Computed values

Formula	System	Method	Remark	Activation barrier from reactants adsorbed at infinite separation [eV]
CH2CH* + O* -> C2H2* + OH* on Ru (0001)	-	r2SCAN+rVV10//rev-vdW-DF2	the same calculation in rev-vdW-DF2 missed its lab check	1.45
reaction step from Al(CH3)3Cl* and MoO2Cl* to Al(CH3)2Cl* and MoO2(CH3)Cl* on the Mo(321) facet	-	r2SCAN+rVV10//rev-vdW-DF2	the same calculation in rev-vdW-DF2 missed its lab check; close to its periodic image, so may depend on the cell's size; the barrier may be far too high, as the path may not begin at the reactant's lowest pose; only an estimate, as no saddle converged	0.21
reaction Rh(Me-amd)(CO)2* + O* → Rh(CH3NC(CH3)NCH2)(CO)2* + OH* on Rh(111)	Me-amd: N,N'-dimethylacetamidinate	optB88-vdW//rev-vdW-DF2	the same calculation in rev-vdW-DF2 missed its lab check	1.28
Ir(CH2CHCH2)3* + O* -> Ir(CH2CHCH2)2(CH2CHCH)* + OH* on Ir (211)	-	optB88-vdW//rev-vdW-DF2	the same calculation in rev-vdW-DF2 missed its lab check	1.89